Computed values

monoclinic Ca4AuIn (C2/c, no. 15); DFT-r2SCAN; permittivity at 633 nm (ε1): -10; permittivity at 633 nm (ε2): 9.5